Cs2BeO2 (C2/m) by r²SCAN -> volume 23.1 Å^3/atom
SrAuCuSi2 (100) (I-4m2), film thickness 6.4 Å by vdW-DF3-opt2 (remark: doubtful) -> N(E) within ~0.2 eV of EF 0.390 states/eV per atom